According to WC, WNi₄Cu (F4̄3m) (remark: doubtful: it includes the strain energy of another functional's geometry) has a formation energy per atom of 0.03 eV/atom.
According to r2SCAN meta-GGA, In₃Al₂As₂P₃ (Imm2) (remark: without LO-TO splitting) has a highest optical phonon frequency at Γ of 416 1/cm.